Computed values

low-density amorphous InGaZnO₄ (4.75 g/cm³), Zn atom (bonded to 4 O at 1.95 to 2.07 Å), defect-free quenched configuration #3 | HSE06 on r2SCAN geometries (remark: such values missed their lab check; a learned potential made the glass) | quadrupole coupling C_Q of ⁶⁷Zn: 19.1 MHz